Simulation summary

HfScRu in Pmmm, ε = +1.5% along [010], all other strain components zero by DFT-r2SCAN => mean density of states in a window of roughly ±0.4 eV centred on EF 0.766 states/eV per atom, energy relative to the unstrained structure 2.464 meV per atom, σ (uniaxial, tension positive) 3.038 GPa
ZnSnS₂ in Pmmm by DFT-r2SCAN => mean density of states in a window of roughly ±0.4 eV centred on EF 0.103 states/eV per atom
ordered SrNiSn₀.₅Si₁.₅ in Cm, ε = +1.5% along [100], all other strain components zero by DFT-r2SCAN => mean density of states in a window of roughly ±0.4 eV centred on EF 0.428 states/eV per atom, energy relative to the unstrained structure 1.646 meV per atom, σ (uniaxial, tension positive) 1.704 GPa
Mo2AuSe4 in Fd-3m by DFT-r2SCAN (remark: not the ground state) => mean density of states in a window of roughly ±0.4 eV centred on EF 0.417 states/eV per atom, spin polarisation in the vicinity of the Fermi level 86.47 %, Hill-averaged shear modulus GH 18.28 GPa, aggregate Young's modulus Y (VRH) 51.09 GPa, C11 100.2 GPa, C12 74.92 GPa
HfZr₂Ru₄Ge₂Si₂ in Immm by DFT-r2SCAN => mean density of states in a window of roughly ±0.4 eV centred on EF 0.573 states/eV per atom, Hill-averaged shear modulus GH 87.89 GPa, aggregate Young's modulus Y (VRH) 229.9 GPa, polycrystalline Poisson's ratio ν (Hill average) 0.308, longitudinal sound velocity vl (polycrystalline) 5.880 km s⁻¹, vt (polycrystal) 3.098 km s⁻¹
HfNbF₆ in I4/mmm by AM05 => mean density of states in a window of roughly ±0.4 eV centred on EF 0.849 states/eV per atom
V₂MoS₈ in Cmm2 by r2SCAN+D3(BJ) => mean density of states in a window of roughly ±0.4 eV centred on EF 0.321 states/eV per atom
ordered Sc₂In₀.₅Al₀.₂₅Ga₀.₂₅ in Imm2, +4.5% equibiaxial strain in (100) by DFT-HSE06 => mean density of states in a window of roughly ±0.4 eV centred on EF 0.838 states/eV per atom
CoPtAl₂ in P2₁ by DFT-r2SCAN => mean density of states in a window of roughly ±0.4 eV centred on EF 0.289 states/eV per atom, spin polarisation in the vicinity of the Fermi level -20.63 %, largest local magnetic moment (spin contribution) 1.177 Bohr magnetons
VPt2S2Se4 in P3m1, spins alternating (10-10) planes by r2SCAN+D3(BJ) => mean density of states in a window of roughly ±0.4 eV centred on EF 0.317 states/eV per atom, largest local magnetic moment (spin contribution) 1.427 Bohr magnetons, ΔE with respect to the FM-initialized state 45.26 meV per V atom
Ta₂Sn₃S₁₀ in P3̄m1 by r2SCAN+rVV10 => mean density of states in a window of roughly ±0.4 eV centred on EF 0.242 states/eV per atom
NbMn₂Ga in Fm3̄m, magnetic moments reversed on every other (001) plane by DFT-r2SCAN => mean density of states in a window of roughly ±0.4 eV centred on EF 0.921 states/eV per atom, largest local magnetic moment (spin contribution) 3.022 Bohr magnetons, energy relative to the FM-initialized state 278.8 meV per Mn atom
Mg₃Y₂Lu₂Co₂ in C2/m, C2/m site ordering, fraction of unlike pairs = 42% by HISS => mean density of states in a window of roughly ±0.4 eV centred on EF 0.555 states/eV per atom
Pd₄CoCu₃O₈ in R3̄m by DFT-r2SCAN => mean density of states in a window of roughly ±0.4 eV centred on EF 0.425 states/eV per atom, spin polarisation in the vicinity of the Fermi level -23.90 %, largest local magnetic moment (spin contribution) 0.792 Bohr magnetons
TaTiW₂ in Fm3̄m by DFT-HSE06 => mean density of states in a window of roughly ±0.4 eV centred on EF 0.936 states/eV per atom
TaMn₃Pd₁₂ in P4/mmm by DFT-r2SCAN => mean density of states in a window of roughly ±0.4 eV centred on EF 0.607 states/eV per atom, spin polarisation in the vicinity of the Fermi level -10.07 %, largest local magnetic moment (spin contribution) 4.182 Bohr magnetons
Sc₄SbS₂ in Cmcm, -4.5% (001) biaxial strain, out-of-plane dimension fixed by DFT-r2SCAN => mean density of states in a window of roughly ±0.4 eV centred on EF 0.493 states/eV per atom, mean in-plane stress σ∥ (positive = tensile) -11.35 GPa
Cu₂SnTe₃ in Cc by DFT-PBEsol => mean density of states in a window of roughly ±0.4 eV centred on EF 0.252 states/eV per atom
Nb8Ta3AlMo4 in Pm-3m by TPSS => mean density of states in a window of roughly ±0.4 eV centred on EF 0.921 states/eV per atom
HfPdAgAl in F-43m by revTPSS => mean density of states in a window of roughly ±0.4 eV centred on EF 0.413 states/eV per atom
LuFeSi in Pnma by WC => mean density of states in a window of roughly ±0.4 eV centred on EF 1.022 states/eV per atom
Co₂Ni₃Pt₃Al₄ in Pm, at 5 GPa by DFT-r2SCAN => mean density of states in a window of roughly ±0.4 eV centred on EF 0.572 states/eV per atom, spin polarisation in the vicinity of the Fermi level -29.54 %, largest local magnetic moment (spin contribution) 1.771 Bohr magnetons
Pd₄Tl₃ in R3̄ by DFT-r2SCAN => mean density of states in a window of roughly ±0.4 eV centred on EF 0.360 states/eV per atom
MnPt₂Pd₈ in C2/m, FM state by DFT-r2SCAN => mean density of states in a window of roughly ±0.4 eV centred on EF 1.149 states/eV per atom, spin polarisation in the vicinity of the Fermi level -10.68 %, largest local magnetic moment (spin contribution) 4.273 Bohr magnetons